With r²SCAN+rVV10, we obtain for Sr2CeS4 in Pbam an electron density of states mass of 34 m_e, an effective density of conduction states at 300 K of 4.9e+21 per cm³, a distance to the next conduction band of 0.00 eV, a hole mass of 2.6 m_e, a hole density of states mass of 5.1 m_e and an effective density of valence states at 300 K of 2.9e+20 per cm³.
With r²SCAN+rVV10, we obtain for HgSnS in P3m1 an electron density of states mass of 0.81 m_e, an effective density of conduction states at 300 K of 1.8e+19 per cm³, a distance to the next conduction band of 1.67 eV, a hole mass of 0.38 m_e, a hole density of states mass of 1.9 m_e and an effective density of valence states at 300 K of 6.3e+19 per cm³.
With r2SCAN, we obtain for K2PbCu(NO2)6 in Fmmm an electron density of states mass of 3.6 m_e, an effective density of conduction states at 300 K of 1.7e+20 per cm³, a distance to the next conduction band of its spin of 1.01 eV, a distance to the conduction bottom of the other spin of 0.93 eV, a hole mass of 1.4 m_e and a hole density of states mass of 1.4 m_e.
With r²SCAN+rVV10, we obtain for RbHg2InS4 in I222 an electron density of states mass of 0.33 m_e, an effective density of conduction states at 300 K of 4.7e+18 per cm³, a distance to the next conduction band of 2.16 eV, a hole mass of 2.1 m_e, a hole density of states mass of 4.0 m_e and an effective density of valence states at 300 K of 2e+20 per cm³.
Calculations on Cs2SnGe3O9 in P6_3/m with r2SCAN yield an electron density of states mass of 0.39 m_e, an effective density of conduction states at 300 K of 6e+18 per cm³, a distance to the next conduction band of 1.81 eV, a hole mass of 4.0 m_e, a hole density of states mass of 7.7 m_e and an effective density of valence states at 300 K of 5.4e+20 per cm³.
Calculations on Na4CmO4 in C2/m with r2SCAN yield an electron density of states mass of 6.6 m_e, an effective density of conduction states at 300 K of 4.2e+20 per cm³, a distance to the next conduction band of its spin of 1.28 eV, a hole mass of 3.8 m_e, a hole density of states mass of 7.4 m_e and an effective density of valence states at 300 K of 5.1e+20 per cm³.
Calculations on GdAgO2 in P6_3/mmc with r2SCAN yield an electron density of states mass of 0.69 m_e, an effective density of conduction states at 300 K of 1.4e+19 per cm³, a distance to the next conduction band of its spin of 0.55 eV, a hole mass of 3.3 m_e, a hole density of states mass of 15 m_e and an effective density of valence states at 300 K of 1.4e+21 per cm³.
Calculations on K5SnSb3 in P21/c with r²SCAN+rVV10 yield an electron density of states mass of 3.6 m_e, an effective density of conduction states at 300 K of 1.7e+20 per cm³, a distance to the next conduction band of 0.00 eV, a hole mass of 0.93 m_e, a hole density of states mass of 1.3 m_e and an effective density of valence states at 300 K of 3.5e+19 per cm³.
With r²SCAN+rVV10, we obtain for C15H14Br2N2O3 in P-1 an electron density of states mass of 7.3 m_e, an effective density of conduction states at 300 K of 4.9e+20 per cm³, a distance to the next conduction band of 0.04 eV, a hole mass of 5.5 m_e, a hole density of states mass of 5.3 m_e and an effective density of valence states at 300 K of 3e+20 per cm³.
Calculations on B4 MgS with r2SCAN yield an electron density of states mass of 0.28 m_e, an effective density of conduction states at 300 K of 3.7e+18 per cm³, a distance to the next conduction band of 1.19 eV, a hole mass of 1.3 m_e, a hole density of states mass of 1.8 m_e and an effective density of valence states at 300 K of 6.2e+19 per cm³.
Calculations on ZnSnAsP in I2_12_12_1 with r2SCAN yield an electron density of states mass of 0.063 m_e, an effective density of conduction states at 300 K of 3.9e+17 per cm³, a distance to the next conduction band of 0.70 eV, a hole mass of 0.38 m_e, a hole density of states mass of 0.75 m_e and an effective density of valence states at 300 K of 1.6e+19 per cm³.
Calculations on CsLiTl2Br8 in R32 with r²SCAN+rVV10 yield an electron density of states mass of 0.59 m_e, an effective density of conduction states at 300 K of 1.1e+19 per cm³, a distance to the next conduction band of 0.23 eV, a hole mass of 2.3 m_e, a hole density of states mass of 3.1 m_e and an effective density of valence states at 300 K of 1.4e+20 per cm³.
Calculations on CeHBr2 in P6_3/mmc with r²SCAN+rVV10 yield an electron density of states mass of 39 m_e, an effective density of conduction states at 300 K of 6.2e+21 per cm³, a distance to the next conduction band of its spin of 0.00 eV, a hole mass of 49 m_e, a hole density of states mass of 18 m_e and an effective density of valence states at 300 K of 1.9e+21 per cm³.
Calculations on PbBiFeTiO6 in Imm2 with r²SCAN+U yield an electron density of states mass of 1.4 m_e, an effective density of conduction states at 300 K of 4e+19 per cm³, a distance to the next conduction band of its spin of 0.12 eV, a hole mass of 0.81 m_e, a hole density of states mass of 1.5 m_e and an effective density of valence states at 300 K of 4.7e+19 per cm³.
With r²SCAN+U, we obtain for Cs2LiFe3F12 in R-3m an electron density of states mass of 9.0 m_e, an effective density of conduction states at 300 K of 6.8e+20 per cm³, a distance to the next conduction band of its spin of 0.10 eV, a distance to the conduction bottom of the other spin of 0.18 eV, a hole mass of 2.5 m_e and a hole density of states mass of 2.4 m_e.
Calculations on Sr3InAlO6 in R-3c with r2SCAN yield an electron density of states mass of 0.41 m_e, an effective density of conduction states at 300 K of 6.6e+18 per cm³, a distance to the next conduction band of 1.48 eV, a hole mass of 5.0 m_e, a hole density of states mass of 15 m_e and an effective density of valence states at 300 K of 1.4e+21 per cm³.